We ran r2SCAN on Th₅Ni₆ [No. 65] and found that its enthalpy of formation is -0.4 eV atom⁻¹.
When Sr(OH)2 [Pnma] is calculated with r2SCAN+rVV10, the enthalpy of formation is -2.0 eV atom⁻¹. Experimentally, it has a formation enthalpy of -959.4 kJ/mol (298 K).
When Cu₃Zn [No. 139] is calculated with r2SCAN, the enthalpy of formation is -0.1 eV atom⁻¹. In the lab, Cu3Zn (phase not stated) shows a formation enthalpy of -30.1 kJ/mol (298 K).
When KF [Fm-3m] is calculated with r2SCAN, the enthalpy of formation is -2.9 eV atom⁻¹. Measurements on KF (Fm-3m) find a formation enthalpy of -568.61 kJ/mol (B1, 298 K).
When CaMn₄Al₈ [No. 139] is calculated with r2SCAN, the enthalpy of formation is -0.3 eV atom⁻¹.
We ran r2SCAN on BaCo₂Al₉ [No. 191] and found that its enthalpy of formation is -0.4 eV atom⁻¹.
We ran r2SCAN on Na₂Mg₃F₈ [No. 166] and found that its enthalpy of formation is -3.5 eV atom⁻¹.
When Mn₅Co₃ [No. 229] is calculated with r2SCAN, the enthalpy of formation is -0.1 eV atom⁻¹.
When NbVCo [Amm2] is calculated with PBEsol, the enthalpy of formation is -0.2 eV atom⁻¹.
When ZrAl3-type MnPd₃ is calculated with r2SCAN, the enthalpy of formation is -0.4 eV atom⁻¹.
We ran r2SCAN on Nowotny–Juza LiZnP and found that its enthalpy of formation is -0.5 eV atom⁻¹.
We ran r2SCAN+rVV10 on Ag₃AsSe₄ [No. 31] and found that its enthalpy of formation is -0.1 eV atom⁻¹.
We ran r2SCAN on Zr₅CuSb₃ [No. 193] and found that its enthalpy of formation is -0.8 eV atom⁻¹.
When Al2Ge2O7 [C2/c] is calculated with r2SCAN, the enthalpy of formation is -2.5 eV atom⁻¹.
When NaYMnWO₆ [No. 4] is calculated with r2SCAN+U, the enthalpy of formation is -2.7 eV atom⁻¹.
When MoP₂O₇ [No. 5] is calculated with r2SCAN+U, the enthalpy of formation is -2.3 eV atom⁻¹.
When Na₂NiH₅ [No. 123] is calculated with r2SCAN, the enthalpy of formation is -0.3 eV atom⁻¹.
When ZnBe₂Te₃ [No. 44] is calculated with r2SCAN, the enthalpy of formation is -0.5 eV atom⁻¹.
We ran r2SCAN+rVV10 on Pd₄AgTe [No. 11] and found that its enthalpy of formation is -0.2 eV atom⁻¹.
We ran r2SCAN on RbScTe₂ [No. 166] and found that its enthalpy of formation is -1.5 eV atom⁻¹.
When Li₂SbF₅ [No. 8] is calculated with r2SCAN, the enthalpy of formation is -2.8 eV atom⁻¹.
When t-Na₃PS₄ is calculated with r2SCAN+rVV10, the enthalpy of formation is -1.1 eV atom⁻¹.
When Mn₅Ge [No. 65] is calculated with r2SCAN, the enthalpy of formation is -0.1 eV atom⁻¹.
When Ni₂BiS [No. 51] is calculated with r2SCAN, the enthalpy of formation is -0.2 eV atom⁻¹.
We ran r2SCAN on Y2O2Se [P-3m1] and found that its enthalpy of formation is -3.4 eV atom⁻¹.
We ran r2SCAN on MnCoB [No. 69] and found that its enthalpy of formation is -0.2 eV atom⁻¹.
When Na₂La₂PtO₆ [No. 5] is calculated with r2SCAN, the enthalpy of formation is -2.4 eV atom⁻¹.
When MgIrF₆ [No. 148] is calculated with r2SCAN, the enthalpy of formation is -2.5 eV atom⁻¹.
When bazirite (BaZrSi₃O₉) is calculated with r2SCAN, the enthalpy of formation is -3.3 eV atom⁻¹.
When MnCo5Ga2 [I4/mmm] is calculated with r2SCAN, the enthalpy of formation is -0.1 eV atom⁻¹.
We ran HSE06 on Mg4ZnS5 [R3m] and found that its enthalpy of formation is -1.4 eV atom⁻¹.
When Na₄Al₃Si₃O₁₂(OCN) [No. 37] is calculated with r2SCAN, the enthalpy of formation is -2.7 eV atom⁻¹.